Computed values

compound	space group	theory	result
orthorhombic Y<sub>5</sub>Ni<sub>2</sub>Au<sub>2</sub>	Cmce, No. 64	DFT (r2SCAN)	principal EFG component V<sub>zz</sub> at the Au site -26.8 ×10²¹ V/m²; η<sub>Q</sub>(Au) 0.25; absolute value of the nuclear quadrupole coupling constant of gold 354 MHz; highest nuclear quadrupole resonance frequency of gold 179 MHz
orthorhombic MnCu<sub>4</sub>Au	Cmmm, No. 65	DFT (r2SCAN)	principal EFG component V<sub>zz</sub> at the Au site 2.65 ×10²¹ V/m²; η<sub>Q</sub>(Au) 0.58